monoclinic FeRuP4 [P2/m] / PBEsol / Debye temperature from elastic constants 712.9 K
Hf3NiC [Cmcm] / PBEsol / Debye temperature from elastic constants 348.3 K
Fe2Al3Ga [C2] / PBEsol / Debye temperature from elastic constants 558.8 K
orthorhombic Mg4CdSeTe4 [Imm2] / PBEsol / Debye temperature from elastic constants 182.7 K / hole effective mass (harmonic mean over directions) 0.392 m0
orthorhombic GaAu4Y [Cmmm] / r2SCAN / Debye temperature from elastic constants 184.5 K
orthorhombic AlGa4InP6 [Pmm2] / PET-MAD-S 1.6 (machine-learned potential) / Debye temperature from elastic constants 403.6 K
monoclinic CdAu2SiS2Se2 [C2] / r2SCAN / Debye temperature from elastic constants 157.3 K
tetragonal Pd2PtCa [P4/mmm] / r2SCAN / Debye temperature from elastic constants 266.8 K
orthorhombic SnPd5 [Pmmn], constrained to the Pd5Al lattice / r2SCAN / Debye temperature from elastic constants 311.6 K
trigonal Al3Ga2InAs6 [P3m1] / PBEsol / Debye temperature from elastic constants 326.4 K
CsHP2MoO9 [P21/c] / PBEsol / Debye temperature from elastic constants 235.6 K
tetragonal PdHf [P4/nmm] / r2SCAN / Debye temperature from elastic constants 265.7 K